La₂YSnSb in Pmc2₁, orthorhombic by PBEsol => electronic density of states near the Fermi level (within about 0.2 eV) 0.412 states/eV per atom
Ca₂Pt₆Si in C2/m, monoclinic by PBEsol => average volume per atom 17 A^3/atom